First-principles data

| crystal | case | method | net dipole moment [D] | smallest harmonic vibrational wavenumber ν̃_min [1/cm] | Zn-S bond length (avg.) [Å] |
|---|---|---|---|---|---|
| gaseous Zn(C8H16NS2)2 (C8H16NS2 has SMILES CCCN(C(=S)[S-])C(C)CC) | from the crystal with space group P21/c, 4 formula units per primitive cell, an ordered model of a disordered crystal | rev-vdW-DF2 | 0.19 | 13 | 2.352 |